Calculated properties

Formula  Symmetry  Theory  Result
potassium pentafluoroantimonate(III)  P2₁/c  r²SCAN  electrons per atom (filled shells, K 3p) 6.0; band centre from the valence band top (filled shells, K 3p) -11.32 eV; electrons per atom (filled shells, Sb 5s) 1.6; band centre from the valence band top (filled shells, Sb 5s) -5.24 eV; electrons per atom (filled shells, Sb 5p) 1.2; band centre from the valence band top (filled shells, Sb 5p) -3.75 eV
Cu₅Pt₄Ni₂  P2/m  r²SCAN  electrons per atom (filled shells, Ni 3d) 8.7; band centre from the Fermi level (filled shells, Ni 3d) -2.16 eV; electrons per atom (filled shells, Pt 5d) 9.1; band centre from the Fermi level (filled shells, Pt 5d) -3.35 eV; electrons per atom (filled shells, Cu 3d) 9.8; band centre from the Fermi level (filled shells, Cu 3d) -2.54 eV
SnAcTlCl₆  P4₂nm  r²SCAN+rVV10  electrons per atom (filled shells, Tl 6s) 2.0; band centre from the valence band top (filled shells, Tl 6s) -3.23 eV; electrons per atom (filled shells, Tl 6p) 0.7; electrons per atom (filled shells, Ac 6d) 1.5; electrons per atom (filled shells, Ac 5f) 0.4; band centre from the valence band top (filled shells, Ac 5f) -2.27 eV
Sc4CoAu3  P4/mmm  r²SCAN  electrons per atom (filled shells, Sc 3d) 1.9; band centre from the Fermi level (filled shells, Sc 3d) -2.24 eV; electrons per atom (filled shells, Co 3d) 7.8; band centre from the Fermi level (filled shells, Co 3d) -2.07 eV; electrons per atom (filled shells, Au 5d) 9.6; band centre from the Fermi level (filled shells, Au 5d) -5.26 eV
NiK₂Cl₅  I4mm  r²SCAN+U+rVV10  electrons per atom (filled shells, K 3p) 6.0; band centre from the valence band top (filled shells, K 3p) -11.88 eV; electrons per atom (filled shells, Ni 3d) 8.3; band centre from the valence band top (filled shells, Ni 3d) -3.42 eV; electrons per atom (filled shells, Cl 3p) 5.5; band centre from the valence band top (filled shells, Cl 3p) -1.90 eV
In₂Rh₂Ba  I4/mmm  r²SCAN  electrons per atom (filled shells, In 5p) 2.2; band centre from the Fermi level (filled shells, In 5p) -2.50 eV
RhCaSi₄  C2/m  r²SCAN  electrons per atom (filled shells, Rh 4d) 8.5; band centre from the Fermi level (filled shells, Rh 4d) -3.40 eV; electrons per atom (filled shells, Si 3p) 2.9; band centre from the Fermi level (filled shells, Si 3p) -4.07 eV
Ta₂BiK₃O₉  P3̄m1  r²SCAN  electrons per atom (filled shells, Ta 5d) 2.4; band centre from the valence band top (filled shells, Ta 5d) -3.55 eV; electrons per atom (filled shells, O 2p) 5.0; band centre from the valence band top (filled shells, O 2p) -2.11 eV
Cu₂O₂F  C2/c  r²SCAN  electrons per atom (filled shells, Cu 3d) 9.1; band centre from the Fermi level (filled shells, Cu 3d) -3.03 eV; electrons per atom (filled shells, O 2p) 5.0; band centre from the Fermi level (filled shells, O 2p) -3.96 eV; electrons per atom (filled shells, F 2p) 5.6; band centre from the Fermi level (filled shells, F 2p) -5.24 eV
Ir₂TaZrCa  I4̄m2  r²SCAN  electrons per atom (filled shells, Zr 4d) 3.2; band centre from the Fermi level (filled shells, Zr 4d) -2.62 eV; electrons per atom (filled shells, Ta 5d) 4.0; band centre from the Fermi level (filled shells, Ta 5d) -2.46 eV; electrons per atom (filled shells, Ir 5d) 8.0; band centre from the Fermi level (filled shells, Ir 5d) -3.28 eV
InFe₂BiO₆  R3  r²SCAN+U  electrons per atom (filled shells, In 5s) 0.6; band centre from the valence band top (filled shells, In 5s) -5.50 eV; electrons per atom (filled shells, In 5p) 0.7; band centre from the valence band top (filled shells, In 5p) -3.99 eV; electrons per atom (filled shells, O 2p) 5.1; band centre from the valence band top (filled shells, O 2p) -3.09 eV
SmMo2SbO9  C2/c  r²SCAN  electrons per atom (filled shells, Sb 5p) 1.5; band centre from the valence band top (filled shells, Sb 5p) -3.11 eV; electrons per atom (filled shells, O 2p) 4.8; band centre from the valence band top (filled shells, O 2p) -2.57 eV
AuRbI₆  P1̄  r²SCAN+rVV10  electrons per atom (filled shells, Rb 4p) 6.0; band centre from the valence band top (filled shells, Rb 4p) -10.29 eV; electrons per atom (filled shells, Au 5d) 9.4; band centre from the valence band top (filled shells, Au 5d) -4.28 eV; electrons per atom (filled shells, I 5p) 5.2; band centre from the valence band top (filled shells, I 5p) -1.78 eV
PdNa₂P₂O₇  C2/c  r²SCAN  electrons per atom (filled shells, Pd 4d) 8.6; band centre from the valence band top (filled shells, Pd 4d) -1.36 eV; electrons per atom (filled shells, P 3p) 1.1; band centre from the valence band top (filled shells, P 3p) -6.29 eV; electrons per atom (filled shells, O 2p) 5.0; band centre from the valence band top (filled shells, O 2p) -3.98 eV
Co₂Mg₂P  P4/mbm  r²SCAN  electrons per atom (filled shells, Co 3d) 8.1; band centre from the Fermi level (filled shells, Co 3d) -2.24 eV; electrons per atom (filled shells, P 3p) 4.2; band centre from the Fermi level (filled shells, P 3p) -5.06 eV
In₃Pt₂Ca  Pn3̄m  r²SCAN  electrons per atom (filled shells, Pt 5d) 9.2; band centre from the Fermi level (filled shells, Pt 5d) -3.34 eV; electrons per atom (filled shells, In 5s) 1.3; band centre from the Fermi level (filled shells, In 5s) -5.56 eV; electrons per atom (filled shells, In 5p) 2.0; band centre from the Fermi level (filled shells, In 5p) -3.14 eV
C₈H₁₈N₂NiO₆  P2₁  r²SCAN+rVV10  electrons per atom (filled shells, N 2p) 3.8; band centre from the valence band top (filled shells, N 2p) -5.44 eV; electrons per atom (filled shells, H 1s) 0.6; band centre from the valence band top (filled shells, H 1s) -6.09 eV; electrons per atom (filled shells, Ni 3d) 8.3; band centre from the valence band top (filled shells, Ni 3d) -1.22 eV
Sn₂FeLa₆  P6̄2m  r²SCAN  electrons per atom (filled shells, La 5d) 2.2; band centre from the Fermi level (filled shells, La 5d) -1.50 eV; electrons per atom (filled shells, La 4f) 0.1; band centre from the Fermi level (filled shells, La 4f) -1.10 eV; electrons per atom (filled shells, Fe 3d) 6.6; band centre from the Fermi level (filled shells, Fe 3d) -2.77 eV
LaBa₂S₃  C2/m  r²SCAN+rVV10  electrons per atom (filled shells, Ba 5p) 6.0; band centre from the Fermi level (filled shells, Ba 5p) -14.21 eV; electrons per atom (filled shells, La 5d) 2.0; electrons per atom (filled shells, La 4f) 0.2; band centre from the Fermi level (filled shells, La 4f) -3.27 eV; electrons per atom (filled shells, S 3p) 5.1
Al₃ZrSc₁₂  P4/mmm  r²SCAN  electrons per atom (filled shells, Sc 3d) 1.8; band centre from the Fermi level (filled shells, Sc 3d) -1.01 eV; electrons per atom (filled shells, Zr 4d) 3.4; band centre from the Fermi level (filled shells, Zr 4d) -0.85 eV; electrons per atom (filled shells, Al 3p) 2.8; band centre from the Fermi level (filled shells, Al 3p) -1.83 eV
VNbHf  Imma  r²SCAN  electrons per atom (filled shells, Hf 5d) 2.9; band centre from the Fermi level (filled shells, Hf 5d) -1.24 eV; electrons per atom (filled shells, Nb 4d) 4.5; band centre from the Fermi level (filled shells, Nb 4d) -1.60 eV; electrons per atom (filled shells, V 3d) 3.8; band centre from the Fermi level (filled shells, V 3d) -1.21 eV
TaSc₂Ge₂  P4/mbm  r²SCAN  electrons per atom (filled shells, Ge 4p) 3.2; band centre from the Fermi level (filled shells, Ge 4p) -2.83 eV
Lu₂Cs₃Cl₉  R3̄c  r²SCAN+rVV10  electrons per atom (filled shells, Cs 5p) 6.0; band centre from the valence band top (filled shells, Cs 5p) -5.74 eV; electrons per atom (filled shells, Lu 5d) 1.8; electrons per atom (filled shells, Lu 4f) 14; band centre from the valence band top (filled shells, Lu 4f) -2.44 eV; electrons per atom (filled shells, Cl 3p) 5.5
C₁₅H₅BBr₂Cl₄F₂N₂O  P1̄  r²SCAN+rVV10  electrons per atom (filled shells, O 2p) 4.3; band centre from the valence band top (filled shells, O 2p) -5.39 eV; electrons per atom (filled shells, N 2p) 3.5; band centre from the valence band top (filled shells, N 2p) -6.11 eV; electrons per atom (filled shells, Br 4p) 4.9; band centre from the valence band top (filled shells, Br 4p) -2.90 eV